DFT results

At the r2SCAN+rVV10 level, the ligand transfer F* + SnCl4 → Cl* + SnFCl3, which hands Cl to the added Al atom (originally bonded to 5 F) on α-AlF3 (01-12) surface with one additional AlF3 unit on it (1.92 nm² cell) shows a Bader charge of the reacting Al atom at the transition state of 2.62 e, a Bader charge of the reacting F atom at the transition state of -0.76 e, a Bader charge of the reacting Sn atom at the transition state of 2.22 e and a Bader charge of the reacting Cl atom at the transition state of -0.77 e.